Relaxed structures from a DFT study of the reaction H(g) + SiH3* → SiH2* + H2(g) (abstraction by a radical) at a surface C atom on otherwise H-covered diamond(001)-2×1

They can include metastable forms and reference structures, such as a clean host or a free molecule. Learned potentials proposed many of the starting structures, and made any amorphous part.

A slab (C112H34Si), relaxed in r2SCAN+rVV10 with the first 48 atoms held:
147
Lattice="10.0618 0 0 0 10.0618 0 0 0 25" pbc="T T F"
H 0 2.59 6
H 2.515 2.59 6
H 5.031 2.59 6
H 7.546 2.59 6
H 0 4.957 6
H 2.515 4.957 6
H 5.031 4.957 6
H 7.546 4.957 6
H 0 7.62 6
H 2.515 7.62 6
H 5.031 7.62 6
H 7.546 7.62 6
H 0 9.988 6
H 2.515 9.988 6
H 5.031 9.988 6
H 7.546 9.988 6
C 0 2.973 7.01
C 2.515 2.973 7.01
C 5.031 2.973 7.01
C 7.546 2.973 7.01
C 0 4.573 7.01
C 2.515 4.573 7.01
C 5.031 4.573 7.01
C 7.546 4.573 7.01
C 0 8.004 7.01
C 2.515 8.004 7.01
C 5.031 8.004 7.01
C 7.546 8.004 7.01
C 0 9.604 7.01
C 2.515 9.604 7.01
C 5.031 9.604 7.01
C 7.546 9.604 7.01
C 1.258 0 7.785
C 3.773 0 7.785
C 6.289 0 7.785
C 8.804 0 7.785
C 1.258 2.515 7.785
C 3.773 2.515 7.785
C 6.289 2.515 7.785
C 8.804 2.515 7.785
C 1.258 5.031 7.785
C 3.773 5.031 7.785
C 6.289 5.031 7.785
C 8.804 5.031 7.785
C 1.258 7.546 7.785
C 3.773 7.546 7.785
C 6.289 7.546 7.785
C 8.804 7.546 7.785
C 1.266 1.258 8.623
C 3.765 1.258 8.623
C 6.296 1.259 8.623
C 8.797 1.258 8.622
C 1.266 6.288 8.623
C 3.766 6.288 8.623
C 6.296 6.288 8.622
C 8.797 6.289 8.621
C 1.267 3.773 8.784
C 3.763 3.773 8.785
C 6.297 3.773 8.783
C 8.794 3.773 8.782
C 1.268 8.804 8.782
C 3.764 8.804 8.781
C 6.3 8.804 8.78
C 8.795 8.804 8.781
C 0 1.258 9.497
C 5.03 1.259 9.499
C 0 6.289 9.497
C 5.03 6.287 9.499
C 2.516 1.258 9.6
C 7.546 1.257 9.596
C -0.001 3.773 9.586
C 5.028 3.773 9.59
C 2.516 6.288 9.6
C 7.546 6.289 9.596
C 0 8.804 9.585
C 5.033 8.804 9.581
C 2.516 3.773 9.692
C 7.546 3.773 9.685
C 2.515 8.804 9.685
C 7.548 8.804 9.684
C 0.001 0.015 10.392
C 5.034 0.013 10.388
C 5.028 2.504 10.4
C 10.06 2.5 10.392
C 5.028 5.043 10.399
C 10.06 5.047 10.392
C 0 7.532 10.392
C 5.034 7.533 10.388
C 2.516 0.012 10.571
C 7.548 0.012 10.569
C 2.514 2.504 10.58
C 7.546 2.502 10.568
C 2.515 5.043 10.58
C 7.546 5.045 10.568
C 2.516 7.534 10.571
C 7.548 7.535 10.569
C 1.168 0.014 11.383
C 3.867 0.01 11.374
C 6.203 0.013 11.378
C 8.893 0.014 11.381
C 1.164 2.501 11.385
C 3.862 2.498 11.4
C 6.201 2.5 11.38
C 8.89 2.5 11.379
C 1.164 5.046 11.385
C 3.862 5.048 11.4
C 6.201 5.046 11.38
C 8.89 5.047 11.379
C 1.168 7.532 11.383
C 3.867 7.537 11.375
C 6.203 7.534 11.378
C 8.893 7.533 11.381
C 4.225 1.243 12.202
C 0.808 1.257 12.208
C 5.847 1.254 12.203
C 9.247 1.257 12.205
C 0.799 3.773 12.178
C 4.214 3.773 12.235
C 5.867 3.773 12.178
C 9.241 3.773 12.174
C 0.808 6.29 12.208
C 4.226 6.303 12.202
C 5.847 6.292 12.203
C 9.247 6.289 12.205
C 0.812 8.804 12.179
C 4.221 8.804 12.173
C 5.846 8.804 12.176
C 9.248 8.804 12.178
H 3.794 1.21 13.203
H 1.241 1.257 13.213
H 6.282 1.253 13.208
H 8.811 1.258 13.21
H 1.193 3.773 13.195
H 6.324 3.773 13.171
H 8.817 3.773 13.183
H 1.24 6.29 13.213
H 3.794 6.336 13.203
H 6.282 6.294 13.208
H 8.811 6.289 13.209
H 1.236 8.805 13.189
H 3.794 8.805 13.181
H 6.27 8.804 13.185
H 8.824 8.804 13.187
Si 3.637 3.776 14.057
H 2.825 2.594 14.438
H 2.811 4.951 14.428
H 4.824 3.787 14.956

A slab (C112H33Si, net moment 1 μB), relaxed in r2SCAN+rVV10 with the first 48 atoms held:
146
Lattice="10.0618 0 0 0 10.0618 0 0 0 25" pbc="T T F"
H 0 2.59 6
H 2.515 2.59 6
H 5.031 2.59 6
H 7.546 2.59 6
H 0 4.957 6
H 2.515 4.957 6
H 5.031 4.957 6
H 7.546 4.957 6
H 0 7.62 6
H 2.515 7.62 6
H 5.031 7.62 6
H 7.546 7.62 6
H 0 9.988 6
H 2.515 9.988 6
H 5.031 9.988 6
H 7.546 9.988 6
C 0 2.973 7.01
C 2.515 2.973 7.01
C 5.031 2.973 7.01
C 7.546 2.973 7.01
C 0 4.573 7.01
C 2.515 4.573 7.01
C 5.031 4.573 7.01
C 7.546 4.573 7.01
C 0 8.004 7.01
C 2.515 8.004 7.01
C 5.031 8.004 7.01
C 7.546 8.004 7.01
C 0 9.604 7.01
C 2.515 9.604 7.01
C 5.031 9.604 7.01
C 7.546 9.604 7.01
C 1.258 0 7.785
C 3.773 0 7.785
C 6.289 0 7.785
C 8.804 0 7.785
C 1.258 2.515 7.785
C 3.773 2.515 7.785
C 6.289 2.515 7.785
C 8.804 2.515 7.785
C 1.258 5.031 7.785
C 3.773 5.031 7.785
C 6.289 5.031 7.785
C 8.804 5.031 7.785
C 1.258 7.546 7.785
C 3.773 7.546 7.785
C 6.289 7.546 7.785
C 8.804 7.546 7.785
C 1.266 1.258 8.623
C 3.765 1.258 8.623
C 6.296 1.259 8.623
C 8.797 1.258 8.622
C 1.266 6.288 8.623
C 3.765 6.288 8.623
C 6.296 6.288 8.623
C 8.797 6.289 8.622
C 1.268 3.773 8.784
C 3.763 3.773 8.785
C 6.297 3.773 8.783
C 8.794 3.773 8.782
C 1.268 8.804 8.782
C 3.764 8.804 8.781
C 6.3 8.804 8.78
C 8.795 8.804 8.782
C 0 1.258 9.497
C 5.03 1.259 9.499
C 0 6.289 9.497
C 5.03 6.288 9.499
C 2.516 1.258 9.6
C 7.546 1.257 9.596
C -0.001 3.773 9.586
C 5.028 3.773 9.59
C 2.516 6.288 9.6
C 7.546 6.289 9.596
C 0.001 8.804 9.586
C 5.033 8.804 9.582
C 2.516 3.773 9.691
C 7.546 3.773 9.685
C 2.515 8.804 9.685
C 7.548 8.804 9.684
C 0.001 0.015 10.392
C 5.034 0.013 10.388
C 5.028 2.504 10.4
C 10.06 2.5 10.392
C 5.028 5.043 10.4
C 10.06 5.047 10.392
C 0.001 7.532 10.392
C 5.034 7.533 10.388
C 2.516 0.012 10.571
C 7.548 0.012 10.57
C 2.514 2.504 10.58
C 7.546 2.501 10.568
C 2.514 5.043 10.58
C 7.546 5.045 10.568
C 2.516 7.534 10.571
C 7.548 7.535 10.57
C 1.169 0.014 11.383
C 3.867 0.01 11.375
C 6.203 0.013 11.378
C 8.893 0.014 11.381
C 1.164 2.501 11.385
C 3.861 2.498 11.399
C 6.201 2.5 11.381
C 8.89 2.5 11.38
C 1.164 5.045 11.385
C 3.861 5.049 11.399
C 6.201 5.047 11.381
C 8.89 5.047 11.38
C 1.169 7.532 11.383
C 3.867 7.536 11.374
C 6.203 7.534 11.378
C 8.893 7.533 11.381
C 4.225 1.243 12.202
C 0.809 1.257 12.208
C 5.846 1.254 12.204
C 9.248 1.257 12.205
C 0.799 3.773 12.177
C 4.212 3.773 12.231
C 5.868 3.773 12.177
C 9.241 3.773 12.174
C 0.809 6.289 12.208
C 4.225 6.303 12.202
C 5.846 6.292 12.204
C 9.248 6.289 12.205
C 0.813 8.804 12.18
C 4.221 8.804 12.173
C 5.846 8.804 12.176
C 9.249 8.804 12.179
H 3.794 1.21 13.203
H 1.241 1.258 13.213
H 6.28 1.253 13.209
H 8.812 1.258 13.21
H 1.2 3.774 13.194
H 6.32 3.773 13.174
H 8.817 3.773 13.183
H 1.242 6.288 13.213
H 3.793 6.336 13.203
H 6.28 6.293 13.209
H 8.812 6.289 13.21
H 1.236 8.804 13.189
H 3.794 8.804 13.181
H 6.27 8.804 13.185
H 8.824 8.804 13.187
Si 3.651 3.768 14.059
H 2.851 2.586 14.478
H 2.884 4.965 14.495
